Calculated properties

[DFT (LDA)] AuCu2GeTe4 (I-42m), (001) in-plane biaxial strain of +3%, no out-of-plane cell relaxation: DOS within ~0.2 eV of E_F = 0.533 states/eV per atom
[BLYP] Hf4GaO8 (F-43m): DOS within ~0.4 eV of E_F = 0.234 states/eV per atom
[MS0] Rh3Cd2In (P4/mmm): DOS within ~0.2 eV of E_F = 0.433 states/eV per atom
[DFT (r2SCAN)] La3Pd4Zn4 (Immm): DOS within ~0.4 eV of E_F = 0.514 states/eV per atom, Hill-averaged shear modulus G_H = 18.16 GPa, modulus of elasticity (Hill average) = 50.89 GPa, ν (Hill average) = 0.401, aggregate compressional wave velocity V_P = 3.679 km/s, transverse elastic wave velocity in the polycrystal = 1.493 km/s
[SCAN0] Pb3MgS4 (P4/mmm), (001) in-plane biaxial strain of +3%, no out-of-plane cell relaxation: calculated VBM–CBM gap = 1.86 eV
[PET-OMat-S (machine-learned potential)] Zr2Si5C7 (R3m): atomic volume = 12.2 A^3/atom
[DFT (r2SCAN)] Ru4Co2MnNi (Amm2) (remark: doubtful): ΔE_f = 0.09 eV/atom
[r²SCAN+D3(BJ)] C4H20B4I2N2O6 (P-1), under 3 GPa pressure: a = 4.966 Å, lattice constant b = 8.494 Å, length of lattice vector c = 8.896 Å, ρ_calc = 2.436 g/cm^3, mean nearest-neighbor separation = 1.166 Å, mean bond length between the I site and its 3 nearest neighbours = 2.502 Å